DFT results

Au2In2Se3S (space group C2, No. 5) | DFT-r2SCAN | n for E ∥ (θ = 80° from z, φ = 180° from x) 2.781 | refractive index for polarisation parallel to the b-axis 2.809 | n for E ∥ (θ = 10° from z, φ = 0° from x) 2.876
NiIr2 (space group Immm) | DFT-r2SCAN | dimensionless electron–phonon coupling (EPC) strength λ 0.37 | relative contribution of the three lowest phonon branches to λ 41 % | superconducting transition temperature 0.17 K | T_c (anisotropic) 0.24 K | McMillan superconducting critical temperature 0.19 K | critical temperature T_c estimated with the Allen–Dynes equation 0.20 K
RhSbP (space group P21/c), holes | HSE06+SOC | absolute Seebeck coefficient S(T = 600 K) at doping level N = 1e+18 cm⁻³ 599 uV/K | absolute Seebeck coefficient S(T = 600 K) at doping level N = 1e+19 cm⁻³ 410 uV/K | absolute Seebeck coefficient S(T = 600 K) at doping level N = 1e+20 cm⁻³ 231 uV/K | absolute Seebeck coefficient S(T = 600 K) at doping level N = 1e+21 cm⁻³ 92 uV/K
InCr(BO3)2 (space group R-3, No. 148) | r²SCAN+U | B–O nearest-neighbor distance 1.38 Å | Cr–O nearest-neighbor distance 2.00 Å | In–O nearest-neighbor distance 2.18 Å